First-principles data

one Pd atom on a free-standing pristine SnS₂ monolayer with the octahedral 1T structure was studied in RPBE on r²SCAN+rVV10 geometries (remark: not checked against measurements), where its through-sheet diffusion barrier from where the atom lands equals 2.02 eV.

Within r²SCAN + harmonic transition-state theory, H hopping between interstitial positions in hexagonal V₂AlC [No. 194] (no tunneling, in the fastest direction, within the (001) plane) (remark: not checked against measurements) is found to have a common logarithm of the diffusion constant in m² s⁻¹ at 100 °C of -12.5, a common logarithm of the diffusion constant in m² s⁻¹ at 400 °C of -9.8, a common logarithm of the diffusion constant in m² s⁻¹ at 800 °C of -8.5, an Arrhenius activation energy Ea of diffusion at 400 °C of 0.46 eV and a log₁₀[D₀/(m² s⁻¹)] at 400 °C of -6.3.

B on Si's site next to a vacancy of N in β-Si3N4 [P63/m] (charge -1, spin 1/2, on the N site with 3 Si at a mean 1.73 Å, about Cs symmetry, nucleus: N with 3 Si at 1.71 to 1.80 Å, 1.8 Å from the atom with the most spin, mean of 2 alike) was studied in HSE06 (remark: this charge is never the stable one), where its l = 1 component of the spin population in the atom's PAW sphere equals 0.015 electrons.

Within r²SCAN, a Ga atom (bonded to 4 O; 2.61 Å from the defect) at an O vacancy holding one H (charge +1; as H on metal; the missing O was bonded to 3 Ga; nearest metals Ga at 1.8 Å, Ga at 1.8 Å, Ga at 2.6 Å, Ga at 3.1 Å and Ga at 3.4 Å) in Ga₂O₃ with an amorphous structure (remark: such values missed their lab check; a learned potential made the glass) is found to have a ⁷¹Ga quadrupolar coupling constant C_Q of -27.7 MHz and an EFG asymmetry parameter η of 0.87.

the dication [Fe(C₂H₃O₃)(H₂O)₄]²⁺ in water (octahedral, sextet, ligand bound by 1 alcohol O and 1 carboxyl O, protonated at carboxyl O; ligand, in any protonation state: glycolate) was studied in B3LYP-D4/C-PCM with no outer waters, where its highest harmonic frequency equals 3809 cm^-1.

The Mg_{Al} defect in tetragonal Al₃Zr [No. 139] (the 4c Al site, D023 structure) was studied in RPBE (remark: not checked against measurements), where its E_f − E_f,min for Mg sites, Al-rich limit bounded by zero native defect formation energy equals 1.10 eV, its E_f − E_f,min for Mg sites, Zr-rich limit bounded by zero native defect formation energy equals 0.17 eV and its relative formation energy of Mg (most stable site = 0) at chemical potentials midway between the two limits equals 0.17 eV.

A Ga atom (bonded to 4 O; 3.74 Å from the defect) at an O vacancy (charge +2; the missing O was bonded to 1 In and 3 Zn; nearest metals Zn at 2.2 Å, In at 2.3 Å, Zn at 2.5 Å, Zn at 2.5 Å and Zn at 3.4 Å) in amorphous 3:1:2 indium-gallium-zinc oxide was studied in r²SCAN (remark: not checked against measurements; a learned potential made the glass; without the cell's charged background, about 0.2 eV higher per unit of positive charge; with the core hole its sign may differ), where its ΔEB(Ga 1s, initial state) with respect to the pristine-film Ga average equals 0.39 eV and its initial-state Ga 1s core-level binding energy shift relative to the same atom in the defect-free structure equals 0.44 eV.

Within transition-state theory on rev-vdW-DF2//r²SCAN+rVV10 (no better than guessing on published processes), the initial uptake of tricarbonyl(trimethylenemethane)ruthenium after the inhibitor acetic acid (100 Pa; a layer with a one-molecule gap in each cell wherever it stays) on bare Ru(0001) as against amorphous SiO₂ with 4.1 × 10¹⁴ OH/cm² (precursor at 10 Pa) (remark: this method missed its lab check on sticking probabilities; first steps on ideal surfaces, not a film's selectivity; one patch of a glass that a learned potential made; the limits are for a further step that takes 1 s or no time; the reference surface relaxed to a lower form; the slab has a lower form; this approach missed its lab check on selectivity; uptake on Ru(0001) is rough) is found to have a lower limit of log10 r_uptake(Ru(0001)) − log10 r_uptake(SiO₂) at 150 °C of -11.7 and an upper bound on log10 of the uptake-rate ratio, Ru(0001) to SiO₂, at 150 °C of -10.2.

the aqueous cleavage of the Si-O bond of SiH-O at a corner of the cage Si4O6, whose other corners bear H (a cluster model of hydrogen silsesquioxane) by water (3 further explicit waters, in pure water, associative path) was studied in PBE0-D3(BJ)/SMD//B3LYP-D4 (remark: this method missed its lab check), where its ΔG‡ at 25 °C (maximum rise in G from the reactants or any prior minimum) equals 46.6 kJ/mol and its log₁₀(k_TST/s⁻¹) per bond (pure H₂O, 25 °C) equals 4.6.

An O atom (bonded to 2 Si at 1.63 to 1.65 Å with an angle of 133°; 3.0 Å from the defect's centre; 1.4 Å into the amorphous SiO2 from the interface) at a Si dangling bond (backed by three Si, a centre of the Pb family) with P in place of the Si (charge 0; 0.8 Å into the Si from the interface) in a stack of SiO₂ film on the Si(001) substrate in model 3 was studied in HSE06 (remark: one small model of the interface), where its ground-state IAO charge of O equals -0.91 e.

Within r²SCAN, sigma-5 (210)[001] symmetric tilt grain boundary in fcc Ir with W impurity (substituting on the most compressed Ir site, one solute atom per 0.83 nm²) (remark: this method missed its lab check) is found to have a solute segregation energy, referenced to a substitutional site in bulk Ir (negative values favour segregation) of 0.15 eV.

Within r²SCAN, an O atom (bonded to 2 In, 1 Ga and 1 Zn; 2.75 Å from the defect) at an O vacancy holding two H (charge 0; as one H on metal and a hydroxyl; the missing O was bonded to 3 In; nearest metals In at 2.0 Å, In at 2.1 Å, In at 2.3 Å, Zn at 3.0 Å and Zn at 3.2 Å) in amorphous InGaZnO4 (remark: such values missed their lab check; a learned potential made the glass; it may ionize in a larger cell; includes a lasting rearrangement of the glass) is found to have an electric quadrupole coupling constant C_Q of the O-17 nucleus of 1.81 MHz and an EFG asymmetry parameter η of 0.44.

Zn on Si's site in Si2N2O [Cmc21] (net spin 2 μB at charge 0 and 1 μB at charge -1, in a metastable form at charge -1) was studied in HISS (remark: such barriers missed their lab check, and real ones can be far lower), where its Marcus barrier for hole capture in charge state -1 equals 0.11 eV.

the gas-phase bond fission of SnHBr₃ yielding SnBr₃ + H was studied in B2GP-PLYP-D3(BJ)//ωB97X-D3(BJ) (remark: not checked against measurements), where its energy required to break the bond at T = 0 K equals 2.70 eV.

The reaction Mo(cht)(CO)3 → C10H7MoO3* + H* (by C-H scission, on the surface's metal atoms; Mo(cht)(CO)3 = tricarbonyl(cycloheptatriene)molybdenum) at a full inhibitor layer of butanethiol (bound by BuSH → C4H9S* + ½ H2; 5.6 per nm²) on bare TiN(100) (1.78 nm² cell, gas at 10 Pa) was studied in transition-state theory on optB88-vdW//r²SCAN+rVV10 (remark: not checked against measurements; from a constrained structure, not a true saddle; its electronic state is in doubt; other bonds change too; the inhibitors move aside, over an unknown barrier; the reference layer relaxed to a lower form; with estimated vibrations), where its log10 of the first-order rate constant for reaction of the adsorbed species, in s⁻¹, at 250 °C equals -57.1.

the gas-phase dissociation AlI⁻ → Al + I⁻ was studied in ωB97M-V//ωB97X-D3(BJ) (remark: not checked against measurements), where its ΔE of dissociation at 0 K equals 1.12 eV.